Computed values

r2SCAN meta-GGA predicts that Ti2Rh5Ge (Pbam) has a Ti 3d electron count per atom (filled states) of 2.7, a mean energy of the filled titanium 3d states measured from the Fermi level of -2.85 eV, a Rh 4d electron count per atom (filled states) of 8.3, a mean energy of the filled rhodium 4d states measured from the Fermi level of -3.00 eV, a Ge 4s electron count per atom (filled states) of 1.3 and a mean energy of the filled germanium 4s states measured from the Fermi level of -10.00 eV.